Simulation summary

trigonal Hf3ZrW2Si6C12 in P31m, no. 157 / WC (remark: doubtful: it includes the strain energy of another functional's geometry) / E_mix (ref. HfZrSi2C4 and HfWSi2C4, both P3m1) -10.36 meV/atom